Sc6Sn5 [Ibam] by DFT (r2SCAN) => average atomic basin volume of scandium from Bader analysis 13.0 Å³, average atomic basin volume of tin from Bader analysis 35.9 Å³
C8H6F3N5O2 [P-1, no. 2] by r²SCAN+rVV10 => average atomic basin volume of carbon from Bader analysis 8.2 Å³, average atomic basin volume of hydrogen from Bader analysis 4.3 Å³, average atomic basin volume of oxygen from Bader analysis 17.3 Å³, average atomic basin volume of nitrogen from Bader analysis 13.4 Å³, average atomic basin volume of fluorine from Bader analysis 14.5 Å³
C10H24Cl3CuN [P-1, no. 2] by r²SCAN+rVV10 => average atomic basin volume of nitrogen from Bader analysis 8.4 Å³, average atomic basin volume of hydrogen from Bader analysis 6.3 Å³, average atomic basin volume of copper from Bader analysis 13.3 Å³, average atomic basin volume of carbon from Bader analysis 8.7 Å³, average atomic basin volume of chlorine from Bader analysis 30.2 Å³
C16H24O6 [P-1, no. 2] by r²SCAN+rVV10 => average atomic basin volume of carbon from Bader analysis 8.0 Å³, average atomic basin volume of hydrogen from Bader analysis 6.1 Å³, average atomic basin volume of oxygen from Bader analysis 15.7 Å³
CaTi(PO4)2 [P-3m1, no. 164] by DFT (r2SCAN) => average atomic basin volume of calcium from Bader analysis 12.5 Å³, average atomic basin volume of titanium from Bader analysis 6.7 Å³, average atomic basin volume of phosphorus from Bader analysis 2.7 Å³, average atomic basin volume of oxygen from Bader analysis 15.1 Å³
BaTaN2 [Cmce, no. 64] by DFT (r2SCAN) => average atomic basin volume of barium from Bader analysis 26.0 Å³, average atomic basin volume of tantalum from Bader analysis 14.9 Å³, average atomic basin volume of nitrogen from Bader analysis 17.1 Å³
RbBaScSi3O9 [P21/c, no. 14] by DFT (r2SCAN) => average atomic basin volume of rubidium from Bader analysis 24.8 Å³, average atomic basin volume of barium from Bader analysis 25.3 Å³, average atomic basin volume of scandium from Bader analysis 8.4 Å³, average atomic basin volume of silicon from Bader analysis 2.8 Å³, average atomic basin volume of oxygen from Bader analysis 16.1 Å³
KSrPSe4 [P21/m, no. 11] by r²SCAN+rVV10 => average atomic basin volume of potassium from Bader analysis 22.2 Å³, average atomic basin volume of strontium from Bader analysis 19.5 Å³, average atomic basin volume of phosphorus from Bader analysis 14.5 Å³, average atomic basin volume of selenium from Bader analysis 36.9 Å³